Q: What does DFT (r2SCAN) give for N-site O (ON) in RuCaBN (space group P4/nmm) (1 out of 8)?
A: The N(E) within ~0.4 eV of EF is 0.454 states/eV per atom.